First-principles data

| Formula | Case | Method | Remark | Result |
|---|---|---|---|---|
| gaseous CH3CHI | - | ωB97M-V//ωB97X-D3(BJ) | not checked against measurements | EA (adiabatic) 0.92 eV |
| gaseous Al(NMe2)3 | name: tris(dimethylamido)aluminium | B2GP-PLYP-D3(BJ)//ωB97X-D3(BJ) | not checked against measurements; the ion is at best metastable | EA (adiabatic) -0.29 eV; negative-ion vertical detachment energy 0.55 eV |
| gaseous In(allyl)Me | name: (allyl)(methyl)indium | B2GP-PLYP-D3(BJ)//ωB97X-D3(BJ) | not checked against measurements; a structure keeps a stray imaginary mode | EA (adiabatic) 1.63 eV; negative-ion vertical detachment energy 2.12 eV |
| gaseous Ir(PF3) | name: (trifluorophosphine)iridium | ωB97M-V//ωB97X-D3(BJ) | not checked against measurements; unsure, as CCSD(T) disagrees; includes a large, rough spin-orbit shift; a ground state's spin is unsure | EA (adiabatic) 0.94 eV; negative-ion vertical detachment energy 1.14 eV |
| gaseous GeMe2(CH2Ph) | name: (benzyl)dimethylgermanium | ωB97M-V//ωB97X-D3(BJ) | not checked against measurements | EA (adiabatic) 1.51 eV |
| gaseous SiCl2Br2 | name: dibromodichlorosilane | ωB97M-V//ωB97X-D3(BJ) | not checked against measurements | EA (adiabatic) 1.07 eV; negative-ion vertical detachment energy 2.85 eV |
| gaseous SeOF2 | name: difluorooxoselenium | B2GP-PLYP-D3(BJ)//ωB97X-D3(BJ) | - | EA (adiabatic) 1.99 eV |
| gaseous CF3CCF2 | - | ωB97M-V//ωB97X-D3(BJ) | not checked against measurements | EA (adiabatic) 3.06 eV |
| gaseous SiH2(iBu) | name: dihydrido(isobutyl)silicon | ωB97M-V//ωB97X-D3(BJ) | - | EA (adiabatic) 1.31 eV |
| gaseous GeMe3(OAc) | name: (acetato)trimethylgermane | PBE0-D3(BJ)//ωB97X-D3(BJ) | not checked against measurements; the ion is at best metastable | adiabatic EA (anion relaxes to weakly associated fragments) -0.67 eV; vertical detachment energy of the anion (weakly bound fragments) 2.89 eV |
| gaseous ReF4 | name: rhenium tetrafluoride | ωB97M-V//ωB97X-D3(BJ) | not checked against measurements; a ground state's spin is unsure | EA (adiabatic) 3.14 eV; negative-ion vertical detachment energy 3.28 eV |
| gaseous TeOF4 | name: tetrafluorooxotellurium | ωB97M-V//ωB97X-D3(BJ) | - | EA (adiabatic) 3.81 eV |
| gaseous CH3C(CH2)C(O)OCH2 | - | ωB97M-V//ωB97X-D3(BJ) | not checked against measurements; a structure keeps a stray imaginary mode | EA (adiabatic) 0.59 eV |
| gaseous AlCl2(dmp) | name: dichloro(3-dimethylaminopropyl)aluminium | ωB97M-V//ωB97X-D3(BJ) | not checked against measurements; the ion is at best metastable; a dipole-bound anion wouldn't show in this basis | EA (adiabatic) -0.67 eV |
| gaseous LuBr | name: lutetium monobromide | B2GP-PLYP-D3(BJ)//ωB97X-D3(BJ) | not checked against measurements; includes a large, rough spin-orbit shift; more diffuse functions might bind the anion more | EA (adiabatic) 0.28 eV; negative-ion vertical detachment energy 0.28 eV |
| gaseous GaMe(OH2) | name: aqua(methyl)gallium | r2SCAN-D4//ωB97X-D3(BJ) | not checked against measurements; more diffuse functions might bind the anion more; the ion is at best metastable; a dipole-bound anion wouldn't show in this basis | adiabatic EA (anion relaxes to weakly associated fragments) 0.19 eV |